Crystal & Symmetry & System & Theory & Remark & Result \\
\hline
tetragonal VCrPd$_{14}$ & P4/mmm, no. 123 & Va$_{Pd}^{0}$ (site 2 of 5), 32-atom cell, from the pure elements & r²SCAN & - & formation enthalpy 1.28 eV \\
monoclinic MgHgSe$_2$ & Cm, no. 8 & - & N12 & - & ΔE$_f$ -0.59 eV/atom \\
U3Ru2RhSn3 & P-6 & - & PET-OMat-S (machine-learned potential) & - & ΔE$_f$ -0.32 eV/atom \\
monoclinic Sr$_3$In$_2$As$_4$ & C2/m, no. 12 & - & HSE & - & calculated bandgap 0.78 eV \\
trigonal Li$_2$BaCaP$_2$ & P$\bar{3}$m1, no. 164 & - & LDA & - & reciprocal of the direction-averaged inverse hole effective mass 0.208 mₑ \\
VNbO4 & Pmma & - & OFR2 & - & largest on-site spin moment 1.621 μB \\
triclinic RbSb$_2$Se$_4$ (1 1 0) surface & P$\bar{1}$, no. 2 & 10.6 Å film & PBEsol+D3 & - & E$_{vac}$ − E$_{VBM}$ 4.43 eV \\
tetragonal KCu$_4$S$_3$ & P4/mmm, no. 123 & Y$_{K}$, 1 in 4 & HSE & - & DOS within ~0.4 eV of E$_F$ 0.225 states/eV per atom \\
y-YDS & - & - & HSE & - & calculated maximum gap around the Fermi energy 7.091 eV; calculated ε(lowest unoccupied) − ε(highest occupied) 7.091 eV \\
triclinic Sn$_2$GeSi$_2$ & P1, no. 1 & Ga$_{Sn}$ (site 2 of 4), 1 in 12 & GGA-PBEsol & doubtful & ΔE$_{sub}$ -0.05 eV \\
monoclinic YAg$_5$Al$_7$ & C2, no. 5 & Ga$_{Al}$ (next to 6 Ag, 7 Al and 1 Y), 1 in 14 & GGA-PBEsol & - & DOS within ~0.4 eV of E$_F$ 0.256 states/eV per atom \\
V$_4$Mo & - & (0001) surface slab, about 9 Å thick ({111} on the underlying cubic axes), with Nb for the outermost V & GGA-PBEsol & - & DOS within ~0.2 eV of E$_F$ 1.534 states/eV per atom \\
PuPb2 & I41/amd & - & GGA-PBEsol & - & lattice parameter a 4.704 Å; c-axis lattice parameter 29.32 Å \\
tetragonal ditantalum silicide (Ta$_2$Si) & I4/mcm, no. 140 & Pd$_{Ta}$, 1 in 16 & HSE & - & ΔE$_{sub}$ 0.72 eV \\
tetragonal FeRh$_3$Al$_2$ & P4/mmm, no. 123 & - & GGA-PBEsol & - & lattice parameter a 2.953 Å; c-axis lattice parameter 8.984 Å; ρ 8.873 g/cm³; mean nearest-neighbor separation 2.557 Å; average distance from Rh to its 8 nearest neighbors 2.569 Å \\
monoclinic K$_2$HgTe$_2$ & C2/m, no. 12 & - & r²SCAN & - & calculated bandgap 1.94 eV \\